Simulation summary

## Al7P5As2 [R3m], neutral Al_i center, 56-atom host supercell, chemical potentials taken from the elemental phases
MACE-MPA-0 (machine-learned potential) results
formation enthalpy: 2.56 eV

## Sn2Si4C5Ge [P2], neutral Sn_i center, 48-atom host supercell, chemical potentials taken from the elemental phases
MACE-MPA-0+D3(BJ) (machine-learned potential) results
formation enthalpy: 4.73 eV

## Hf3TiN2 [Amm2], neutral V_Hf center (site 1 of 2), 24-atom host supercell, chemical potentials taken from the elemental phases
DFT (LDA) results
remark: doubtful: it includes the strain energy of another functional's geometry
formation enthalpy: 4.22 eV

## WMoSe4 [R3m], neutral Se_Mo center, 24-atom host supercell, chemical potentials taken from the elemental phases
r²SCAN+rVV10 results
formation enthalpy: 5.49 eV

## CdZn4Te5 [Cm], neutral Te_i center, 30-atom host supercell, chemical potentials taken from the elemental phases
DFT-PBEsol results
formation enthalpy: 2.21 eV

## ZrNb2N3 [R32], neutral C interstitial, 48-atom cell, from the pure elements
MS-B86bl results
remark: doubtful: it includes the strain energy of another functional's geometry
formation enthalpy: 4.68 eV

## MoPd12 [Im-3], neutral V_Pd center, in the palladium-rich limit, using a cell of 26 atoms
DFT-PBEsol results
formation enthalpy: 1.53 eV

## TiV4Cr [C2/m], neutral v_Ti center, 24-atom host supercell, chemical potentials taken from the elemental phases
DFT-PBEsol results
formation enthalpy: 2.85 eV

## CaIn2SnTe4 [P2/m], neutral Sn_i center, 32-atom host supercell, chemical potentials taken from the elemental phases
DFT (r2SCAN) results
formation enthalpy: 1.20 eV

## ScZrTi2P2 [I4mm], neutral Ti_i center, 30-atom host supercell, chemical potentials taken from the elemental phases
DFT (LDA) results
remark: doubtful: it includes the strain energy of another functional's geometry
formation enthalpy: 4.29 eV

## LaZr2Ga2 [I4/mmm], neutral La interstitial, 25-atom cell, from the pure elements
DFT-PBEsol results
formation enthalpy: 2.66 eV

## monoclinic Ba2CuSi2O7, neutral Ar_i center, 24-atom host supercell, chemical potentials taken from the elemental phases
DFT (r2SCAN) results
remark: doubtful: two programs disagree under PBEsol
formation enthalpy: 2.06 eV

## Ba5Bi2P [P-1], neutral Ba vacancy (13-fold site), 32-atom cell, from the pure elements
MS-PBEl results
remark: doubtful: it includes the strain energy of another functional's geometry
formation enthalpy: 0.38 eV

## SrCaCu2P2 [P-3m1], neutral V_Ca center, 24-atom host supercell, chemical potentials taken from the elemental phases
PET-OMat-S (machine-learned potential) results
formation enthalpy: 3.53 eV

## Hg4S2SeTe [Pmm2], neutral S_i center, 32-atom host supercell, chemical potentials taken from the elemental phases
DFT (r2SCAN) results
formation enthalpy: 0.61 eV

## Ca2MgAu3Al4 [P-4m2], neutral H_i center, 30-atom host supercell, chemical potentials taken from the elemental phases
PET-OMat-S (machine-learned potential) results
formation enthalpy: -0.07 eV

## Hf2Al2Si2C5 [R3m], neutral Si-on-Al antisite (3-fold site), 44-atom cell, from the pure elements
SevenNet-0 (machine-learned potential) results
formation enthalpy: 0.67 eV

## Ti2NbMn3 [P4/mmm], neutral V_Ti center, 24-atom host supercell, chemical potentials taken from the elemental phases
MACE-MPA-0 (machine-learned potential) results
formation enthalpy: 3.91 eV

## Mg4STe3 [Pmm2], neutral Te_S center, 32-atom host supercell, chemical potentials taken from the elemental phases
hybrid DFT (HSE06) results
formation enthalpy: 0.90 eV

## MnAsSe4, neutral V_Mn center in a sheet, 36-atom host supercell, chemical potentials taken from the elemental phases
DFT (LDA) results
remark: doubtful: it includes the strain energy of another functional's geometry
formation enthalpy: 3.85 eV

## Y8GaGe3Te4 [R-3m], neutral Te_Y center (next to 3 Ge and 3 Te), 32-atom host supercell, chemical potentials taken from the elemental phases
DFT-PBEsol results
formation enthalpy: 2.49 eV

## YScGe2 [Pmc21], neutral V_Ge center (next to 2 Ge, 4 Sc and 3 Y), 32-atom host supercell, chemical potentials taken from the elemental phases
DFT (r2SCAN) results
formation enthalpy: 2.28 eV

## La2IrRh3Ga4 [P-4m2], neutral N_i center, 30-atom host supercell, chemical potentials taken from the elemental phases
DFT-PBEsol results
formation enthalpy: 0.36 eV

## BaPd2Cu3 [P6/mmm], neutral Ba_i center, 36-atom host supercell, chemical potentials taken from the elemental phases
DFT-PBEsol results
formation enthalpy: 1.67 eV